Calculated properties

| Crystal | Symmetry | Case | Theory | Remark | Result |
|---|---|---|---|---|---|
| Mg$_4$PdPt$_2$ | R$\bar{3}$m | - | HSE06 | - | minimum optical phonon frequency ω$_{min}$ at the Γ point (imaginary modes negative) 66.93 cm⁻¹ |
| Zr$_3$NbAl$_2$C$_2$ | P$\bar{6}$m2 | - | MACE-MPA-0 (machine-learned potential) | - | compression modulus 134 GPa |
| Y$_2$Ru$_2$O$_7$ (yttrium ruthenate) | Fd$\bar{3}$m | -1% uniaxial strain along [001] | PBEsol | doubtful | atomic volume 11.6 Å^3/atom |
| C$_6$H$_6$S$_6$ | P2$_1$/c | +0.8% uniaxial strain along [010] | r2SCAN+D3(BJ) | - | CBM effective mass 1.53 m0 |